First-principles data

Crystal; Symmetry; System; Method; Result
GeWO5; Amm2; -; RPBE; average DOS within approximately ±0.2 eV of the Fermi level 0.123 states/eV per atom
HfZrNb2Se8; -; 2D sheet, on the lattice of HfZrTi2Se8; DFT (PBEsol); average DOS within approximately ±0.2 eV of the Fermi level 0.437 states/eV per atom
HfVAsP; Imm2; on the lattice of TaVAsP; vdW-DF-cx; "average DOS within approximately ±0.2 eV of the Fermi level 0.817 states/eV per atom; mean Fermi velocity ⟨vF⟩ 2.066 10⁵ m/s; largest atomic spin magnetic moment 0.000 Bohr magnetons"
Ta4Si3Ge; Pmmm; at 10 GPa; DFT (PBE); average DOS within approximately ±0.2 eV of the Fermi level 0.401 states/eV per atom